Computed values

tetragonal Ba2TeH2 (space group I4/mmm, tetragonal) by vdW-DF3-opt2 => mean electron mass 0.43 m_e
Fr2RbGaF6 (space group Fm-3m) by DFT-r2SCAN => lattice constant a 9.242 Å
monoclinic Tl2ReCl2Br4 (space group C2/m, monoclinic), (001) surface plane, d_slab = 5.9 Å by DFT-r2SCAN (remark: not the ground state) => ionization energy 6.2 eV
epsilon-Cu3Sn (space group Pmmn), (001) surface, 14.3 Å film by HSEsol => density of states within about 0.2 eV of the Fermi level 0.270 states/eV per atom
monoclinic ZrSn4S2Se8 (space group Cm, monoclinic) by r2SCAN+D3(BJ) => volume 26 Å³/atom
trigonal ordered Ta0.5Nb0.5C (space group P31m, trigonal), neutral missing Nb atom (VNb) (3-fold site), 36-site supercell by DFT-r2SCAN => density of states within about 0.4 eV of the Fermi level 0.350 states/eV per atom
tetragonal Cs2KInBr4 (space group I4/mmm, tetragonal) by DFT-r2SCAN => volume 43 Å³/atom
Y2Ni2Sn, (010) film, film thickness ~11 Å by DFT-PBEsol => work function 3.9 eV